Calculated properties

At the r2SCAN+DMFT at 600 K with a fixed double counting level, Tc3Fe13 intermetallic (space group Amm2) shows a resistivity change with the assumed scattering rate scaled by 0.1 of 12 %, a paramagnetic PF (DMFT, 600 K) of 0.1 μW/(cm K²) and a κe(600 K) from paramagnetic DMFT of 22.3 W/m-K.
At the r2SCAN+DMFT at 600 K with a fixed double counting level, Re7Ni9 intermetallic (space group I4/mmm) shows a resistivity change with the assumed scattering rate scaled by 0.1 of 83 %.
According to r2SCAN+DMFT at 600 K with a fixed double counting, Co5Os3 intermetallic (space group Cmmm) has a resistivity change with the assumed scattering rate scaled by 0.1 of 68 %.
At the r2SCAN+DMFT at 600 K with a fixed double counting level, Mn4FeGe (space group Cmmm) shows a resistivity change with the assumed scattering rate scaled by 0.1 of 1 %, a paramagnetic PF (DMFT, 600 K) of 0.4 μW/(cm K²) and an electronic contribution to the thermal conductivity at 600 K (DMFT) of 9.53 W/m-K.
According to r2SCAN+DMFT at 600 K with a fixed double counting, ScFeCo2 intermetallic (space group Fm-3m) (double counting: fixed, bands: r2scan, kelvin: 600) has a resistivity change with the assumed scattering rate scaled by 0.1 of 12 %, a paramagnetic PF (DMFT, 600 K) of 0.5 μW/(cm K²) and a κe(600 K) from paramagnetic DMFT of 12.0 W/m-K.
According to r2SCAN+DMFT at 600 K with a fixed double counting, Sc6Pd5 intermetallic (space group Immm) has a resistivity change with the assumed scattering rate scaled by 0.1 of 88 %.
According to r2SCAN+DMFT at 600 K with no U on the anions and a fixed double counting, Cr3Te2S2 (space group C2/m) (double counting: fixed, bands: r2scan, kelvin: 600) has a resistivity change with the assumed scattering rate scaled by 0.1 of 3 %, a paramagnetic PF (DMFT, 600 K) of 0.3 μW/(cm K²) and a κe(600 K) from paramagnetic DMFT of 3.1 W/m-K.
At the r2SCAN+DMFT at 600 K with a fixed double counting level, V2Mn3Al intermetallic (space group Cmmm) shows a resistivity change with the assumed scattering rate scaled by 0.1 of 47 %.